Computed values

Formula	Symmetry	Method	AFQMC volume correction [%]
LiBa2IO6	Fm-3m, No. 225	AFQMC on the volume (against r2SCAN)	-1.7
KPN2	I-42d, No. 122	AFQMC on the volume (against r2SCAN)	-0.7
ordered In0.5Al0.5BO3	R-3, No. 148	AFQMC on the volume (against r2SCAN)	-0.4
lithium beryllium antimonide LiBeSb	P63mc, No. 186	AFQMC on the volume (against r2SCAN)	-1.9